formula; space group; system; functional; remark; result
MnGa4; R-3m; germanium-on-manganese substitution, 1/6 substitution; r²SCAN; -; "D(E) averaged from about 0.4 eV below to about 0.4 eV above EF 0.328 states/eV per atom; spin polarisation near the Fermi level 6.35 %; total spin magnetic moment of the cell 2.041 μ_B; maximum site-projected spin moment 2.427 μ_B"
Hf2Ni12P7; P-6; -; N12; -; D(E) averaged from about 0.4 eV below to about 0.4 eV above EF 0.469 states/eV per atom
InGaP2; P4/mmm; -; r²SCAN; -; "D(E) averaged from about 0.4 eV below to about 0.4 eV above EF 0.434 states/eV per atom; ΔE_mix vs. Fm-3m InP and Fm-3m GaP 52.00 meV/atom"
MnFe5Ni6; P4/mmm; -; PBEsol; -; "D(E) averaged from about 0.4 eV below to about 0.4 eV above EF 0.945 states/eV per atom; spin polarisation near the Fermi level -4.46 %; maximum site-projected spin moment 2.562 μ_B"
tetragonal perovskite SRO; I4/mcm; iridium-on-ruthenium substitution, 1/8 substitution; AM05; -; "D(E) averaged from about 0.4 eV below to about 0.4 eV above EF 0.614 states/eV per atom; spin polarisation near the Fermi level -13.31 %; total spin magnetic moment of the cell 11.34 μ_B; maximum site-projected spin moment 1.108 μ_B"
Mg2YSi2; P4/mmm; -; LDA; -; D(E) averaged from about 0.4 eV below to about 0.4 eV above EF 0.344 states/eV per atom
TaNb12Sb3; Pmmm; neutral antisite antimony on the niobium sublattice (site 2 of 5), 32 atoms per supercell; N12; doubtful: the average over energy may be far from the value at the Fermi level itself, and can even change the other way; D(E) averaged from about 0.4 eV below to about 0.4 eV above EF 0.763 states/eV per atom
MgAgSn; I4/mmm; -; r²SCAN; -; D(E) averaged from about 0.4 eV below to about 0.4 eV above EF 0.346 states/eV per atom
ZrNbRu2; P4/mmm; titanium-on-zirconium substitution, 1/8 substitution; BEEF-vdW; -; D(E) averaged from about 0.4 eV below to about 0.4 eV above EF 1.005 states/eV per atom
Ti3As; I-4; Ge substituting for As, 25% Ge; MS-PBEl; -; D(E) averaged from about 0.4 eV below to about 0.4 eV above EF 0.867 states/eV per atom
Nb5Te4; I4/m; vanadium-on-niobium substitution (7-fold site), 1/15 substitution; PBEsol; -; D(E) averaged from about 0.4 eV below to about 0.4 eV above EF 0.657 states/eV per atom
ZrTiMoCu; F-43m; -; HSE06; -; D(E) averaged from about 0.4 eV below to about 0.4 eV above EF 0.612 states/eV per atom
Ag2AsS3; Cm; tellurium-on-sulfur substitution (next to 2 Ag and 2 As), 1/15 substitution; mBEEF; -; D(E) averaged from about 0.4 eV below to about 0.4 eV above EF 0.230 states/eV per atom
Sc5AsTe5; C2/m; -; HISS; -; D(E) averaged from about 0.4 eV below to about 0.4 eV above EF 0.299 states/eV per atom
Pd5Si; Cmcm; neutral vacant palladium site (next to 2 Si), 36 atoms per supercell; HISS; -; D(E) averaged from about 0.4 eV below to about 0.4 eV above EF 0.412 states/eV per atom
VTiCN; R3m; phosphorus-on-nitrogen substitution (next to 6 Ti), 1/8 substitution; PBEsol; -; D(E) averaged from about 0.4 eV below to about 0.4 eV above EF 0.483 states/eV per atom
Y3Pt4Ge4; C2/m; neutral Pt vacancy, 33-atom cell; HSE06; -; D(E) averaged from about 0.4 eV below to about 0.4 eV above EF 0.293 states/eV per atom
Sc2PdGa3; P6_3/mmc; -; HSE06; -; D(E) averaged from about 0.4 eV below to about 0.4 eV above EF 0.585 states/eV per atom
ScRhNiZn; F-43m; -; optPBE-vdW; -; D(E) averaged from about 0.4 eV below to about 0.4 eV above EF 0.499 states/eV per atom
Ca2CoIn8; P4/mmm; neutral indium self-interstitial, 33 atoms per supercell; BEEF-vdW; -; D(E) averaged from about 0.4 eV below to about 0.4 eV above EF 0.504 states/eV per atom
SrNiGa3; I4mm; -; HSE06; -; "D(E) averaged from about 0.4 eV below to about 0.4 eV above EF 0.397 states/eV per atom; Hill shear modulus 35.80 GPa; Hill-averaged Young's modulus 91.41 GPa; C11 121.7 GPa; C12 19.38 GPa; C13 56.80 GPa"
YPtSi; Pnma; neutral antisite platinum on the silicon sublattice, 24 atoms per supercell; PBEsol; -; D(E) averaged from about 0.4 eV below to about 0.4 eV above EF 0.480 states/eV per atom
FeGa4Al; I4/mcm; germanium-on-aluminum substitution, 1/4 substitution; HSE06; -; "D(E) averaged from about 0.4 eV below to about 0.4 eV above EF 0.311 states/eV per atom; spin polarisation near the Fermi level -18.64 %; total spin magnetic moment of the cell 7.958 μ_B; maximum site-projected spin moment 2.602 μ_B"
ScZr2Rh4Zn; R-3m; gold-on-zinc substitution, 1/4 substitution; HSE06; -; D(E) averaged from about 0.4 eV below to about 0.4 eV above EF 0.387 states/eV per atom
Si8CGe7; Cm; -; r²SCAN; -; D(E) averaged from about 0.4 eV below to about 0.4 eV above EF 0.053 states/eV per atom
Sr4CaAl9; R-3m; Ga substituting for Al (site 1 of 3), 11.1% Ga; r2SCAN+SOC; -; D(E) averaged from about 0.4 eV below to about 0.4 eV above EF 0.426 states/eV per atom
Sr2NiPt5Ga8; I4/mmm; near pair; GAM; doubtful; D(E) averaged from about 0.4 eV below to about 0.4 eV above EF 0.423 states/eV per atom
Zr3MnAl3Si2; P-62m; -; HSE06; -; D(E) averaged from about 0.4 eV below to about 0.4 eV above EF 0.336 states/eV per atom
BaSrCoWO6; F-43m; neutral antisite strontium on the barium sublattice, 40 atoms per supercell; PBEsol; not the ground state; "D(E) averaged from about 0.4 eV below to about 0.4 eV above EF 0.336 states/eV per atom; spin polarisation near the Fermi level -89.33 %; total spin magnetic moment of the cell 12 μ_B; maximum site-projected spin moment 2.573 μ_B"
Pd7Cu4Ga; P-3m1; Rh substituting for Pd (next to 6 Cu and 8 Pd), 1 in 21; HSE12; -; D(E) averaged from about 0.4 eV below to about 0.4 eV above EF 0.293 states/eV per atom
Ir3PtNi4Si8; Pm; -; OFR2; -; D(E) averaged from about 0.4 eV below to about 0.4 eV above EF 0.249 states/eV per atom
Ni2ZnSnPb3; Cm; -; r2SCAN+rVV10; -; "D(E) averaged from about 0.4 eV below to about 0.4 eV above EF 0.403 states/eV per atom; ΔE_mix vs. R-3m Ni2ZnSn4 and R-3m Ni2ZnPb4 1.936 meV/atom"